Computed values

We ran DFT (r2SCAN) on the (02-21) surface plane of Al1 Zn3 Zr2 [#166] and found that its surface energy per unit area is 1.76 J/m².
When the point defect Ca_i in Al3 N4 Sc1 [#8] is calculated with DFT (r2SCAN) (remark: with the framework broken), the binding energy of a single interstitial Ca atom is -5.60 eV.
When CuGa7As6Te2 [P-4m2] is calculated with DFT (r2SCAN), the shallow-donor binding energy in the hydrogenic effective-mass approximation is 2.9 meV, the effective Bohr radius of a hydrogenic donor is 175.5 angstrom and the ε_static (point-charge screening) is 14.2.
When CaCu2Zn3 [P6/mmm] is calculated with DFT (r2SCAN), the bulk modulus B0 is 85 GPa.
When Fe3 Ga3 Mn2 [#8] is calculated with DFT (r2SCAN), the bulk modulus B0 is 120 GPa.
We ran DFT (r2SCAN) on MoFe2B4 [Immm] and found that its E_form is -0.32 eV/atom.
When O5 Pb3 Ti1 [#4] is calculated with hybrid DFT (HSE06), the computed lowest direct bandgap is 3.81 eV.
We ran r2SCAN+rVV10 on the (103) surface plane of Ca2 O3 Sc1 [#71] and found that its surface energy per unit area is 0.91 J/m².
We ran DFT (r2SCAN) on a dilute solid solution of gallium in Cr3 Si4 [#139] and found that its enthalpy of solution of Ga is 0.46 eV, its enthalpy of dissolution per Ga atom at saturation is 0.56 eV, its Ga-induced volume change per dopant atom is 2.4 Å³ and its enthalpy of solution at saturation relative to that from the pure element is 0.10 eV.
When Al1 Si7 Ti4 [#25] is calculated with DFT (r2SCAN), the net magnetic moment μ is 0.00 μ_B/atom.
When Ca5Al2Si3O14 [P1] is calculated with DFT (r2SCAN), the net magnetic moment μ is 0.00 μ_B/atom.
We ran DFT-PBEsol on LiBa3Ir2O9 [P63/mmc] and found that its density is 7.85 g cm⁻³, its E_compound − E_competing phases is -16 meV atom⁻¹ and its D(EF) is 0.53 per eV per atom.
We ran DD-r2SCANH with spin-orbit coupling on Y2P4O13 [C2/c] and found that its computed band-gap energy is 9.64 eV.
We ran r2SCAN+rVV10 on Ir3Te8 [R-3] and found that its elongation of the equilibrium morphology is 1.07, its flatness of the minimum-surface-energy crystal shape is 1, its percentage of total facet area from the dominant form in the equilibrium morphology is 22 %, its ⟨γ⟩_Wulff is 0.856 J/m², its formation energy at a particle size of 5 nm is -0.136 eV/atom and its Wadell sphericity of the Wulff polyhedron is 0.96.
We ran derived from HSE06, and from the study of self-trapping (r2SCAN, with the carrier's self-interaction removed), with any spin-orbit correction on Ca1 O4 S1 [#141] and found that its computed separation of the self-trapped hole level from the CBM (any SOC correction included in the gap) is 5.86 eV.
When rutile RhO2 is calculated with DFT (r2SCAN) (remark: the magnetic order is undecided), the maximum atomic magnetic moment μ_max is 0.32 μ_B, the net magnetization is 0.26 T, the spin polarization ratio at the Fermi energy (absolute value) is 21 % and the energy advantage of parallel spin alignment over the best alternative arrangement is 0.0 meV per magnetic atom.
When Ba2 K1 Nb3 O9 [#164] is calculated with DFT (r2SCAN), the shear modulus G is 110 GPa and the E-modulus is 276 GPa.
When the (112) surface plane of Hf3 Pb1 [#139] is calculated with DFT (r2SCAN), the vacuum work function is 4.08 eV.
When interstitial B in Cu8Si [I4/mmm] is calculated with DFT (r2SCAN), the binding energy of a single interstitial B atom is -1.58 eV, the lattice volume expansion due to a single boron interstitial is 10.5 Å³ and the total magnetic moment of the cell with one extra B atom relative to the pristine cell is 0.00 μ_B.
When Ca1 Fe2 I8 [#164] is calculated with hybrid DFT (HSE06), the computed lowest direct bandgap is 2.25 eV and the computed SOC-corrected band gap is 2.04 eV.
We ran DFT (r2SCAN) on Ca2 O6 Ti1 Zr1 [#11] and found that its V/N is 12.0 Å³ per atom.
When Sn1 Ta1 Ti2 [#225] is calculated with DFT (r2SCAN), the V/N is 17.8 Å³ per atom.
When Cl2 O2 Pb2 Zn1 [#12] is calculated with r2SCAN+rVV10, the shear modulus G is 20 GPa and the E-modulus is 52 GPa.
When the point defect V_Te[0] in Sb2 Se2 Te1 [#166] is calculated with r2SCAN+rVV10, the vacancy-induced Δμ_tot is 0.00 μ_B.